compound & symmetry & theory & result \\
\hline
YNbO₄ (yttrium niobate) & P2/c & DFT-r2SCAN & elastic tensor component C46 -2.3 GPa \\
Hf3VRu2 & P4/mmm & DFT-r2SCAN & largest magnetic moment from the spin density integrated over an atomic sphere 2.38 μ_B \\
Hf₃Ni₂Pd₂As₄ & Pm & DFT-r2SCAN & average Bader volume per Hf atom 13.6 Å^3; average Bader volume per Ni atom 13.1 Å^3; average Bader volume per Pd atom 18.6 Å^3; average Bader volume per As atom 20.7 Å^3 \\
Pd₅Au₂Bi & I4/mmm & DFT-r2SCAN & reflectivity for light of wavelength 450 nm 57 %; reflectivity for light of wavelength 550 nm 63 %; reflectivity for light of wavelength 633 nm 64 %; reflectivity for light of wavelength 650 nm 64 % \\